r2SCAN-D4 run on Hf in MER-type silica with 1 Ge finished: host–guest binding energy for H2O = 90.7 kJ mol⁻¹, density (calc.) = 2.06 g/cm^3, limiting pore diameter = 2.8 Å